{"formula": "Pd single atom + V_Te(top) in free-standing 1H-MoTe2 monolayer", "xc": "HSE06+rVV10 on r2SCAN+rVV10 geometries", "remark": "not checked against measurements", "penetration barrier from above, relative to the landing site [eV]": 3.38, "through-layer migration barrier for an atom landing on the lower face, relative to its landing site [eV]": 1.44}
{"formula": "one Ti atom on defect-free freestanding single-layer 1T-PtSe2", "xc": "RPBE on r2SCAN+rVV10 geometries", "remark": "not checked against measurements; may not be converged; a trap on the path costs more to leave", "cross-layer diffusion barrier starting at the landing site [eV]": 0.14}
{"formula": "one In atom on free-standing monolayer 1T-ZrS2 with one S vacancy in the upper face", "xc": "HSE06+rVV10 on r2SCAN+rVV10 geometries", "remark": "not checked against measurements; the saddle is unconfirmed", "penetration barrier from above, relative to the landing site [eV]": 3.31, "through-layer migration barrier for an atom landing on the lower face, relative to its landing site [eV]": 3.20}
{"formula": "W single atom on defective free-standing graphene with one C vacancy", "xc": "RPBE on r2SCAN+rVV10 geometries", "remark": "not checked against measurements; leaving the opening costs more", "cross-layer diffusion barrier starting at the landing site [eV]": 4.13}
{"formula": "single Ag atom on free-standing ML 1H-WS2 with an in-plane S divacancy, both vacancies in the top face at adjacent sites", "xc": "HSE06+rVV10 on r2SCAN+rVV10 geometries", "remark": "not checked against measurements", "penetration barrier from above, relative to the landing site [eV]": 6.16, "through-layer migration barrier for an atom landing on the lower face, relative to its landing site [eV]": 4.69}
{"formula": "single Rh adatom on freestanding graphene with one C vacancy, lattice expanded 4% in both in-plane directions", "xc": "r2SCAN+rVV10", "remark": "not checked against measurements; leaving the opening costs more", "cross-layer diffusion barrier starting at the landing site [eV]": 2.01}
{"formula": "one Ta atom on free-standing monolayer 1H-WSe2 with two Se vacancies, one in each face and as close as they can be", "xc": "rev-vdW-DF2 on r2SCAN+rVV10 geometries", "remark": "not checked against measurements; leaving the opening costs more", "cross-layer diffusion barrier starting at the landing site [eV]": 2.29}
{"formula": "Cu single atom on defective free-standing 1H-WSe2 monolayer with a four-atom vacancy (1 W + 3 neighbouring Se) cut from the upper side", "xc": "rev-vdW-DF2 on r2SCAN+rVV10 geometries", "remark": "not checked against measurements; leaving the opening costs more; this method shows no barrier at that structure", "through-layer migration barrier for an atom landing on the lower face, relative to its landing site [eV]": -0.01}
{"formula": "one Mg atom on free-standing graphene with a single C vacancy", "xc": "HSE06+rVV10 on r2SCAN+rVV10 geometries", "remark": "not checked against measurements", "cross-layer diffusion barrier starting at the landing site [eV]": 2.92}
{"formula": "Pt adatom on a free-standing 1H-MoS2 monolayer with two neighbouring V_S2 column vacancies, top and bottom S missing in each", "xc": "HSE06+rVV10 on r2SCAN+rVV10 geometries", "remark": "not checked against measurements; leaving the opening costs more", "cross-layer diffusion barrier starting at the landing site [eV]": 1.41}
{"formula": "single Sn atom on free-standing monolayer 1H-MoS2 with a single Mo vacancy", "xc": "r2SCAN+rVV10", "remark": "not checked against measurements; a trap on the path costs more to leave; leaving the opening costs more", "cross-layer diffusion barrier starting at the landing site [eV]": 0.71}
{"formula": "one Sn atom on freestanding single-layer h-BN with an isolated N monovacancy", "xc": "r2SCAN+rVV10", "remark": "not checked against measurements", "penetration barrier from above, relative to the landing site [eV]": 5.36, "through-layer migration barrier for an atom landing on the lower face, relative to its landing site [eV]": 5.36}
{"formula": "lone tantalum atom on a free-standing one-layer 1T-PtSe2 membrane with two Se vacancies, one in each face and as near each other as possible", "xc": "rev-vdW-DF2 on r2SCAN+rVV10 geometries", "remark": "not checked against measurements; a trap on the path costs more to leave", "cross-layer diffusion barrier starting at the landing site [eV]": 0.76}
{"formula": "isolated Ir atom on free-standing monolayer octahedral (1T) PtSe2 with one Pt site vacant", "xc": "rev-vdW-DF2 on r2SCAN+rVV10 geometries", "remark": "not checked against measurements; a trap on the path costs more to leave; from below, a trap on the path costs more to leave; the highest hop lies on one face, not in the crossing; leaving the opening costs more", "penetration barrier from above, relative to the landing site [eV]": 0.06, "through-layer migration barrier for an atom landing on the lower face, relative to its landing site [eV]": 1.56}
{"formula": "single tungsten atom on free-standing monolayer 1H-MoS2 with O in place of both S atoms of one column", "xc": "rev-vdW-DF2 on r2SCAN+rVV10 geometries", "remark": "not checked against measurements", "cross-layer diffusion barrier starting at the landing site [eV]": 3.55}
{"formula": "one Cu atom on free-standing monolayer 1H-MoS2 with two S vacancies, one in each face and as close as they can be, at 2% biaxial tension", "xc": "r2SCAN+rVV10", "remark": "not checked against measurements", "cross-layer diffusion barrier starting at the landing site [eV]": 1.87}
{"formula": "one Sb atom on defect-free freestanding single-layer 1T-TiS2", "xc": "rev-vdW-DF2 on r2SCAN+rVV10 geometries", "remark": "not checked against measurements; assumes that the spin changes freely", "cross-layer diffusion barrier starting at the landing site [eV]": 3.11}
{"formula": "lone chromium atom on a free-standing one-layer 1T-HfS2 membrane with two S vacancies, one in each face and as near each other as possible", "xc": "rev-vdW-DF2 on r2SCAN+rVV10 geometries", "remark": "not checked against measurements", "cross-layer diffusion barrier starting at the landing site [eV]": 1.51}
{"formula": "Ag single atom + V_S(top) in free-standing 1H-MoS2 monolayer", "xc": "r2SCAN+rVV10", "remark": "not checked against measurements", "penetration barrier from above, relative to the landing site [eV]": 6.21, "through-layer migration barrier for an atom landing on the lower face, relative to its landing site [eV]": 4.80}
{"formula": "one Sc atom on freestanding single-layer h-BN with an isolated B monovacancy", "xc": "RPBE on r2SCAN+rVV10 geometries", "remark": "not checked against measurements; leaving the opening costs more", "cross-layer diffusion barrier starting at the landing site [eV]": 2.08}
{"formula": "one Mn adatom on unsupported graphene with a four-atom hole (a C and its three first neighbours) whose 6 dangling bonds are each passivated by one H", "xc": "RPBE on r2SCAN+rVV10 geometries", "remark": "not checked against measurements; assumes that the spin changes freely", "cross-layer diffusion barrier starting at the landing site [eV]": 0.64}
{"formula": "single Nb atom on suspended single-layer 1T-ZrS2 with one V_S in the top face", "xc": "RPBE on r2SCAN+rVV10 geometries", "remark": "not checked against measurements", "penetration barrier from above, relative to the landing site [eV]": 1.13, "through-layer migration barrier for an atom landing on the lower face, relative to its landing site [eV]": 1.91}
{"formula": "one Re atom on defect-free freestanding single-layer 1H-MoSe2", "xc": "HSE06+rVV10 on r2SCAN+rVV10 geometries", "remark": "not checked against measurements; a trap on the path costs more to leave", "cross-layer diffusion barrier starting at the landing site [eV]": 0.05}
{"formula": "Sn single atom on defective free-standing 1H-WS2 monolayer with a four-atom vacancy (1 W + 3 neighbouring S) cut from the upper side", "xc": "r2SCAN+rVV10", "remark": "not checked against measurements; leaving the opening costs more", "penetration barrier from above, relative to the landing site [eV]": 0.65, "through-layer migration barrier for an atom landing on the lower face, relative to its landing site [eV]": 0.87}
{"formula": "Ni adatom on a free-standing 1H-WS2 monolayer with two neighbouring V_S2 column vacancies, top and bottom S missing in each", "xc": "rev-vdW-DF2 on r2SCAN+rVV10 geometries", "remark": "not checked against measurements", "cross-layer diffusion barrier starting at the landing site [eV]": 1.91}
{"formula": "single Fe atom on free-standing ML 1H-MoS2 with an in-plane S divacancy, both vacancies in the top face at adjacent sites", "xc": "HSE06+rVV10 on r2SCAN+rVV10 geometries", "remark": "not checked against measurements; assumes that the spin changes freely", "penetration barrier from above, relative to the landing site [eV]": 3.67, "through-layer migration barrier for an atom landing on the lower face, relative to its landing site [eV]": 2.27}
{"formula": "single Hf atom on free-standing ML 1H-MoS2 with an in-plane S divacancy, both vacancies in the top face at adjacent sites", "xc": "RPBE on r2SCAN+rVV10 geometries", "remark": "not checked against measurements; from below, a trap on the path costs more to leave; leaving the opening costs more", "penetration barrier from above, relative to the landing site [eV]": 4.10, "through-layer migration barrier for an atom landing on the lower face, relative to its landing site [eV]": 1.44}
{"formula": "one Na atom on free-standing monolayer 1H-MoSe2 with one Mo vacancy", "xc": "r2SCAN+rVV10", "remark": "not checked against measurements; leaving the opening costs more", "cross-layer diffusion barrier starting at the landing site [eV]": 0.91, "ΔE‡ for passage through the sheet from the most stable site [eV]": 1.08}
{"formula": "free-standing h-BN monolayer with one hexagonal ring removed and its 6 rim atoms each terminated with one H, plus one Y adatom", "xc": "r2SCAN+rVV10", "remark": "not checked against measurements; assumes that the spin changes freely", "cross-layer diffusion barrier starting at the landing site [eV]": 0.59}
{"formula": "one Au atom on free-standing monolayer 1H-MoTe2 with one Te vacancy in the upper face", "xc": "r2SCAN+rVV10", "remark": "not checked against measurements; from below, a trap on the path costs more to leave", "penetration barrier from above, relative to the landing site [eV]": 3.40, "through-layer migration barrier for an atom landing on the lower face, relative to its landing site [eV]": 0.86}
{"formula": "single Sb atom on free-standing ML 1H-MoS2 with one empty S column", "xc": "RPBE on r2SCAN+rVV10 geometries", "remark": "not checked against measurements", "cross-layer diffusion barrier starting at the landing site [eV]": 4.04}
{"formula": "one Sb atom on free-standing monolayer h-BN with a divacancy", "xc": "r2SCAN+rVV10", "remark": "not checked against measurements; leaving the opening costs more", "cross-layer diffusion barrier starting at the landing site [eV]": 1.47}